Simulation summary

collision-limit rate theory on r2SCAN-D4//ωB97X-D3(BJ) gives gas-phase ligand exchange between ScHCl2 and BH3 to form ScH2Cl and BH2Cl (remark: not checked against measurements; no saddle was found, and the real rate may be far lower; the pair may be trapped as a complex) a log10 of an upper bound on the rate constant in cm³ molecule⁻¹ s⁻¹ (100 °C, high-pressure limit) of -27.2, a log10 of an upper bound on the rate constant in cm³ molecule⁻¹ s⁻¹ (200 °C, high-pressure limit) of -23.3, a log10 of an upper bound on the rate constant in cm³ molecule⁻¹ s⁻¹ (300 °C, high-pressure limit) of -20.7 and a log10 of an upper bound on the rate constant in cm³ molecule⁻¹ s⁻¹ (400 °C, high-pressure limit) of -18.8. r2SCAN+rVV10 gives the reaction (O)2Ta(NMe2)3* + H2O → (O)2Ta(NMe2)2(OH)* + HNMe2 (co-reactant's ligand exchange; following O-H* + Ta(NMe2)5 → O-Ta(NMe2)4* + HNMe2 and then O-H* + O-Ta(NMe2)4* → (O)2Ta(NMe2)3* + HNMe2; the grafted Ta is bonded to two O of the surface) on a-SiO2 slab with a surface OH concentration of 4.1 per nm² (simulation cell of area 1.45 nm²) (remark: one patch of a glass that a learned potential made) a zero-point correction to the activation barrier (from the adsorbed state) of -0.08 eV, a zero-point correction to the transition-state energy (relative to the separated reactants) of 0.03 eV, a zero-point correction to the adsorption energy before reaction of 0.10 eV and a zero-point correction to the reaction energy (from the separated reactants to the separated products) of 0.13 eV. LAK on r2SCAN geometries gives In-doped wurtzite CdS (P6₃mc) with In on 2.78% of the Cd sites (5.5×10²⁰ cm⁻³) (ordered neutral dopants, r2SCAN+rVV10 lattice parameters of the pristine host, spin-orbit coupling neglected) (remark: not checked against measurements) a Fermi level above the conduction band edge (undoped host with as many electrons in rigid bands) of 0.887 eV and a density of states at the Fermi level (undoped host with as many electrons in rigid bands) of 1.3e+21 per eV per cm³. PBEsol at r2SCAN's lattice predicts that a pair made of nitrogen at the oxygen position and aluminum at the hafnium position in ordered Hf0.5Zr0.5O2 (No. 7) (polar orthorhombic phase, Hf and Zr in alternate (001) planes, charge +1, at a 3-fold site of O, C1 symmetry, local vibrational mode: the only one, mainly a stretch of O-N) (remark: its lab check passed, but had no case like this) has a harmonic wavenumber of 951 cm-1. GGA-PBEsol gives rhodium at the germanium position in zinc-blende Ge0.5Si0.5 (modeled as ordered, uncharged defect, 1 unpaired e⁻) (remark: rough, as its electronic state depends on the k-points) a distance from Rh to Si (the nearest Si) of 2.29 Å, a stretching force constant between Rh and Si (the nearest Si) of 9.9 eV/Å², a distance from Rh to Si (the 2nd to 4th nearest Si) of 2.30 Å and a stretching force constant between Rh and Si (the 2nd to 4th nearest Si) of 8.7 eV/Å². HSE06 ΔSCF on r2SCAN geometries predicts that an In atom (with a share of the trapped electrons; neighbours O at 2.14, 2.20, 2.33, 2.37 and 2.43 Å; nearest metal Zn at 2.90 Å; 1.94 Å from the defect) at an O vacancy (charge 0; the missing O was bonded to 2 In and 2 Zn; nearest metals Zn at 1.7 Å, In at 1.9 Å, In at 2.3 Å, Zn at 2.3 Å and Zn at 2.9 Å) in amorphous indium zinc oxide with an atomic In:Zn ratio of 1:5 (remark: not checked against measurements; a learned potential made the glass; it may ionize in a larger cell) has a core-level In 3d binding-energy shift (relative to its element's mean in the defect-free film) of -0.49 eV. HSE gives Sn on Hf's site next to interstitial Cu in monoclinic HfO2 (P21/c) (in its lowest form at each charge) (remark: the supercell may bias an open shell's anisotropy; not checked against measurements) a lowest principal value of the elastic dipole (positive if it expands the crystal) (charge +2, Fermi level at the valence band top) of 2.7 eV, a middle principal value of the elastic dipole (positive if it expands the crystal) (charge +2, Fermi level at the valence band top) of 10.5 eV and a highest principal value of the elastic dipole (positive if it expands the crystal) (charge +2, Fermi level at the valence band top) of 14.1 eV. HSE predicts that a pair made of tantalum at the zirconium position and chlorine at the oxygen position in monoclinic ZrO2 (No. 14) (charge -1, spin 1/2, on the O site with 3 Zr at a mean 2.09 Å, about C1 symmetry, nucleus: Ta with 6 O at 2.09 to 2.32 Å and 1 Cl at 2.39 Å, part of the defect and with the most spin) (remark: this charge is never the stable one) has a net spin on the atom (in its Voronoi cell) of 0.712 electrons, a net s spin on the atom (in its PAW sphere) of 0.074 electrons, a net p spin on the atom (in its PAW sphere) of 0.001 electrons and a net d spin on the atom (in its PAW sphere) of 0.675 electrons. HSE gives O on B's site beside O on N's site in free-standing monolayer h-BN (remark: the same atoms are lower as another defect; depends on the cell's size; not checked against measurements) a binding energy (positive if they attract) (between neutral defects) of 6.16 eV. RPBE on rescaled rev-vdW-DF2 geometries predicts that outward P diffusion at Ti5Si3(0001) (Si/Ti termination) (2.1 P nm⁻², initial state: lowest-energy site 2.15–4.3 Å deep, final state: lowest-energy site ≤ 2.15 Å deep) (remark: not checked against measurements) has an overall barrier (without zero-point energy) of 3.38 eV. r²SCAN gives a Ga atom (bonded to 4 O; 3.51 Å from the defect) at an O vacancy (charge +2; the missing O was bonded to 1 Ga and 3 Zn; nearest metals Zn at 2.1 Å, Zn at 2.3 Å, Ga at 2.9 Å, Zn at 2.9 Å and Zn at 3.4 Å) in amorphous In-Ga-Zn oxide (In:Ga:Zn = 1:1:2) (remark: not checked against measurements; a learned potential made the glass; without the cell's charged background, about 0.2 eV higher per unit of positive charge; with the core hole its sign may differ) an initial-state Ga 1s binding-energy shift (relative to its element's mean in the defect-free film) of -0.02 eV and an initial-state Ga 1s binding-energy shift (relative to the same atom without the defect) of 0.03 eV. HSE predicts that Ca on Al's site next to Zn on Al's site in wurtzite AlN (P63mc) (charge +1, spin 3/2, about Cs symmetry, nucleus: Zn with 4 N at 1.97 to 2.07 Å, part of the defect, 3.96 Å from the atom with the most spin) (remark: a state with opposed spins is lower; the ground state is unsure; the isotropic part lacks core polarization) has an isotropic ⁶⁷Zn hyperfine coupling a of -13.1 MHz and an axial ⁶⁷Zn hyperfine coupling b (A∥ = a + 2b) of 2.10 MHz. PBE0-D3(BJ)/SMD//B3LYP-D4 predicts that Si-O scission by HOAc (aqueous, SiO2 modeled as the cluster SiF3-OSiH3) (3 extra explicit H2O, [etchant] = 1 M, associative alternative to the lowest pathway found) (remark: this method missed its lab check; a structure keeps a stray imaginary mode) has a Gibbs energy barrier at 25 °C (largest rise from the reactants or any minimum reached first) of 60.8 kJ/mol. rev-vdW-DF2//r2SCAN+rVV10 predicts that the removal of one surface atom as CO2(g) on diamond(100)-(2×1), with one H on each dimer atom, after adsorbing 15.8 O per nm² (1.01 nm² cell) (remark: not checked against measurements; an upper bound) has a removal energy (at the easiest site found, with any ligands taken from the surface) of 2.53 eV. r2SCAN-D4//ωB97X-D3(BJ) predicts that the reactant complex of the gas-phase ligand exchange ZrF4 + SiH(CH3)3 → ZrHF3 + SiF(CH3)3 (singlet) (remark: not checked against measurements) has an enthalpy at 298 K relative to the separated reactants of -30.6 kJ/mol. HSE gives a pair made of germanium at the silicon position and fluorine at the carbon position in 4H-SiC (No. 186) (4H polytype, charge 0, spin 1/2, on the hexagonal site of Si and the quasi-cubic site of C, about C1 symmetry, nucleus: F with 1 Si at 1.65 Å, part of the defect, 2.27 Å from the atom with the most spin) a net spin on the atom (in its Voronoi cell) of 0.018 electrons, a net s spin on the atom (in its PAW sphere) of 0.001 electrons and a net p spin on the atom (in its PAW sphere) of 0.005 electrons. RPBE gives a single Ta adatom on Ir(111) under 1.5% of biaxial tension (remark: not checked against measurements) a hopping diffusion barrier in the easiest direction of 0.564 eV. G0W0@ωB97X-D3(BJ)//ωB97X-D3(BJ) predicts that gaseous Mg(iPr)2 (name: diisopropylmagnesium) has a binding energy of occupied level 1 (counted from the highest, with levels of like energy grouped) of 7.8 eV. PBEsol ΔSCF on r2SCAN+rVV10 geometries predicts that a Si atom (in SiH2; bonded to 2 H, and to 2 O of the surface) of reacted SiH2Cl2 (split into SiH2 (on O) and 2 × Cl (on Ga)) on beta-Ga2O3 (010) (clean surface) (at a coverage of 0.73/nm²) (remark: its lab check passed, but had no case like this; the surface is metastable, as it has a lower form; other products may be lower) has a core-level Si 2p3/2 binding energy (from the vacuum level of the adsorbate-free surface, calibrated to one measured line) of 107.77 eV. HSE predicts that interstitial O near the interface of HfO2/SiO2 on Si(001) (1.9 Å into the amorphous HfO2 from interface 2, the first interface of SiO2 with HfO2, bonded to 2 Hf + 1 O at charge 0, bonded to 3 Hf at charge -2) (remark: one site in one model; one charge is only metastable; this method missed its lab check) has a transition level above valence band of Si (0/-2) of -1.38 eV, a transition level below conduction band of Si (0/-2) of 2.50 eV, a transition level above valence band of amorphous SiO2 (0/-2) of 2.13 eV, a transition level below conduction band of amorphous SiO2 (0/-2) of 5.34 eV, a transition level above valence band of amorphous HfO2 (0/-2) of 1.82 eV and a transition level below conduction band of amorphous HfO2 (0/-2) of 3.74 eV. r2SCAN ΔSCF on r2SCAN+rVV10 geometries predicts that a C atom (bonded to 3 H and N) of intact adsorbed HNEtMe on clean CoSi2(111) with the surface stacking sequence Si/Co/Si (at a coverage of 0.91/nm²) (remark: its lab check passed, but had no case like this) has a core-level C 1s binding energy (from the Fermi level, calibrated to one measured line) of 286.00 eV. binary-encounter-Bethe (BEB) theory on Hartree-Fock orbitals with an ωB97M-V threshold gives gaseous AsMe3 (name: trimethylarsine) (remark: this method missed its lab check) a peak total electron-impact ionization cross section of 13.0 Å². r2SCAN with HSE06 band edges gives bismuth at the dysprosium position in Dy2O3 (No. 206) (8a site, CN = 6 (O), d_avg = 2.28 Å) (remark: a further charge may be stable) a highest stable charge of 2 e and a lowest stable charge of -2 e. harmonic transition-state theory on RPBE//rev-vdW-DF2 predicts that the reaction Ti(CH3)2Cp2* → Ti(CH2)(CH3)Cp2* + H* on Si-terminated C54-TiSi2(111) precovered with 13.2 H per nm² (1.82 nm² cell) (remark: the layer has a lower arrangement that the search missed; the barrier may be too high, as the path starts above the reactants' lowest state; the surface itself rearranges; counts from the reactant's rearranged layer; the top may be too high, as its layer is in a higher form than the reactant's; the search may have missed a lower arrangement of the layer; may include a further rebuilding of the surface; only an estimate, as no saddle converged; may be too fast, as any rise to the separated fragments isn't counted) has a log10 of the reaction probability per collision from the gas (300 °C, if the layer doesn't block it) of -27.2.